First-principles data

V5Cr3 (R32) was studied in DFT (r2SCAN), where its calculated band gap equals 0.00 eV.

Te2O3F2 (P-1) (+1% biaxial strain in the (001) plane) was studied in RS-DDH, where its calculated band gap equals 5.48 eV.

Within vdW-DF-cx, tetragonal Ti8CuAgZn2 intermetallic (I4/mmm) is found to have a calculated band gap of 0.00 eV.

CsZnBiF6 (P312) (-1.5% biaxial strain in the (10-10) plane) was studied in GW (G0W0@HSE06), where its calculated band gap equals 7.85 eV.

Within hybrid DFT (HSE06), cubic rubidium niobium manganese fluoride Rb2NbMnF6 (Fm-3m) is found to have a calculated band gap of 2.01 eV.

Within hybrid DFT (HSE06), orthorhombic MgPd5 intermetallic (Cmmm) ((001) in-plane biaxial strain of +2.4%, no out-of-plane cell relaxation) is found to have a calculated band gap of 0.00 eV.

As measured, unstrained LuPO4 (I41/amd) has a band gap of 8.27 eV (approximate). Within hybrid DFT (HSE06), zircon-type lutetium orthophosphate (I4_1/amd) (-1.5% [001] uniaxial strain) is found to have a calculated band gap of 8.12 eV.

Within r2SCAN-L, tetragonal Y2SiMoO8 (I-4) (keeping the Y2GeMoO8 lattice) is found to have a calculated band gap of 2.22 eV.

Ag2BiGaS4 (I-4) (on the lattice of Ag2BiGaSe4) was studied in DFT (PBEsol), where its calculated band gap equals 1.32 eV.

Within DFT (PBEsol), triclinic CoSnCl5F (P1) (at 0.5 GPa) (remark: doubtful: the gap is so narrow that the bands may be crossed or inverted) is found to have a calculated band gap of 0.14 eV.

Within LAK, orthorhombic InAl2BP4 (Amm2) is found to have a calculated band gap of 1.11 eV.

Within DFT (LDA), Cu3WAs2 (P-4m2) is found to have a calculated band gap of 0.00 eV.

In the lab, Cs2Te (Pnma) shows a band gap of 3.3 eV. Within hybrid DFT (HSE06), orthorhombic Cs2Te (caesium telluride) (Pnma) is found to have a calculated band gap of 2.56 eV.

perovskite potassium trifluorozincate (Pm-3m) ((001) biaxial strain, ε = -1.5%) was studied in DFT (LDA), where its calculated band gap equals 3.54 eV.

In experiments on BaAu5 (P6/mmm), the band gap is 0 eV (a metal, no gap). cubic BaAu5 intermetallic (F-43m) was studied in HSE12s, where its calculated band gap equals 0.00 eV.

Within DFT (LDA), KClF6 (R-3) (+0.75% uniaxial strain along [11-20]) is found to have a calculated band gap of 3.34 eV.

Within GW (G0W0@HSE06), cubic ordered BaTe0.75S0.25 (Pm-3m) is found to have a calculated band gap of 3.08 eV.

Within hybrid DFT (HSE06), hexagonal scandium aluminum oxide ScAl3O6 (P-6m2) is found to have a calculated band gap of 4.38 eV.

In experiments on ZnSe (phase not stated), the band gap is 2.7 eV (300 K, direct; zincblende and wurtzite not distinguished). Within DFT (PBEsol), ZnSe (Cm) is found to have a calculated band gap of 1.27 eV.

monoclinic zinc zirconium oxide Zn2Zr3O8 (C2/m) was studied in hybrid DFT (HSE06), where its calculated band gap equals 5.06 eV.

Within DFT (PBEsol), K2CaH3F (Immm) (+1% biaxial strain in the (001) plane) is found to have a calculated band gap of 3.11 eV.

HfFeIrZn (F-43m) (on the lattice of TiFeIrZn) was studied in MS-B86bl, where its calculated band gap equals 0.00 eV.

Al2NP (P-4m2) was studied in DFT (r2SCAN), where its calculated band gap equals 0.00 eV.

Within DFT (r2SCAN), orthorhombic magnesium yttrium palladium silicide MgYPdSi2 (F222) is found to have a calculated band gap of 0.00 eV.

orthorhombic titanium zirconium molybdenum carbide Ti2ZrMoC4 (Pmmm) was studied in DFT (PBEsol), where its calculated band gap equals 0.00 eV.

Within PBE0, orthorhombic ordered Zn0.5Hg0.5S0.25Se0.5Te0.25 (Pmm2) is found to have a calculated band gap of 1.47 eV.

Within DFT (r2SCAN), CsScS2 (P63/mmc) (at 6 GPa) is found to have a calculated band gap of 1.86 eV.

trigonal ordered WS0.75Se1.25 (P3m1) ((0001) biaxial strain, ε = +2.4%) was studied in GFN1-xTB (tight binding), where its calculated band gap equals 0.25 eV.

trigonal NbSi5C6 (P3m1) was studied in PBEsol+DMFT, where its calculated band gap equals 0.00 eV.

ZrTi3N2 (Imma) (at 8 GPa) was studied in hybrid DFT (HSE06), where its calculated band gap equals 0.00 eV.

orthorhombic Hf2ZrRu3Fe3Si3 (Imm2) was studied in r2SCAN+rVV10, where its calculated band gap equals 0.60 eV.

trigonal CuNiIn3 intermetallic (P3m1) (keeping the PdNiIn3 lattice) was studied in r2SCAN+rVV10, where its calculated band gap equals 0.00 eV.